bare NiSi(010), in the setting Pnma, whose b is the shortest axis, surface Si atom (bonded to 4 Ni and Si, and to Cl of the adsorbate; 0.1 Å above the adsorbate-free surface's top heavy atom; one of 2 alike) beside reacted WCl5 (split into Cl4W (on Ni and Si) and Cl (on Si)), coverage 0.89 per nm²; RPBE ΔSCF on r2SCAN+rVV10 geometries (remark: its lab check passed, but had no case like this; the thin slab distorts; the surface is metastable, as it has a lower form; other products may be lower); Si 2p3/2 core-level binding energy relative to E_F (calibrated against one experimental peak) 99.88 eV; ΔBE(Si 2p3/2) vs. the substrate peak 0.21 eV